DFT results

rev-vdW-DF2 gives one Pd atom filling a single Si vacancy in the top atomic layer of the Si-terminated (101̄2) facet of NbSi₂ (remark: metastable, as the impurity lies lower away from the site) a vertical offset of Pd above the highest atoms of the clean substrate of 0.27 Å, a Pd displacement from the ideal lattice site of 0.29 Å, a minimum Pd–Si interatomic distance of 2.69 Å, a minimum Pd–Nb interatomic distance of 2.72 Å, an atoms-in-molecules (AIM) charge of palladium of -0.56 e and a Δr_max (host atoms) of 0.10 Å. rev-vdW-DF2 gives a single Pd-for-Ti substitution 2.8 Å deep in the Si/Ti-terminated C54-TiSi₂(131) slab (a < b < c setting) a vertical offset of Pd above the highest atoms of the clean substrate of -3.00 Å, a Pd displacement from the ideal lattice site of 0.19 Å, a minimum Pd–Si interatomic distance of 2.52 Å, an atoms-in-molecules (AIM) charge of palladium of -0.67 e and a Δr_max (host atoms) of 0.38 Å. rev-vdW-DF2 predicts that Pd in place of one Zr atom 1.1 Å below the Si-terminated ZrSi2(021) surface (axes c < a < b) has a vertical offset of Pd above the highest atoms of the clean substrate of -1.51 Å, a Pd displacement from the ideal lattice site of 0.49 Å, a minimum Pd–Si interatomic distance of 2.44 Å, an atoms-in-molecules (AIM) charge of palladium of -0.59 e and a Δr_max (host atoms) of 0.40 Å.